* Tc4U2La3 in C2/m, no. 12: DFT-r2SCAN heat of formation -0.13 eV per atom
* ReNa2KCs2O6 in C2/m, no. 12: DFT-r2SCAN heat of formation -1.79 eV per atom
* NbIn2Br4Cl2 in C2/m, no. 12: r²SCAN+rVV10 heat of formation -1.08 eV per atom
* CuPd6Fe2 in Fmmm, no. 69: DFT-r2SCAN heat of formation -0.16 eV per atom
* Y2SrSi3O10 in P2_1/m, no. 11: DFT-r2SCAN heat of formation -3.43 eV per atom
* fluorite-type copper dialuminide: DFT-r2SCAN heat of formation -0.21 eV per atom; vs experiment: CuAl2 (θ, I4/mcm): formation enthalpy -40.2 kJ/mol
* Os2PuSi2 in I4/mmm, no. 139: DFT-r2SCAN heat of formation -0.67 eV per atom
* C12H18Cl4N2 in P-1, no. 2: r²SCAN+rVV10 heat of formation -0.18 eV per atom
* Cu2GdLaO2Se2 in P4mm, no. 99: DFT-r2SCAN heat of formation -2.18 eV per atom
* CuLuCaSeS2 in Cmcm, no. 63: DFT-r2SCAN heat of formation -1.80 eV per atom
* Cu5RuY6 in Cmmm, no. 65: DFT-r2SCAN heat of formation -0.25 eV per atom
* Pt4Sc4Y3 in Immm, no. 71: DFT-r2SCAN heat of formation -1.03 eV per atom
* KBe4B3O9 in P2/c, no. 13: DFT-r2SCAN heat of formation -2.78 eV per atom
* Sr11LaFe6Mo6O36 in P1: r²SCAN+U heat of formation -2.58 eV per atom
* IrZrSi2 in Cmcm, no. 63: DFT-r2SCAN heat of formation -0.85 eV per atom
* rock-salt lanthanum monoxide: DFT-r2SCAN heat of formation -3.06 eV per atom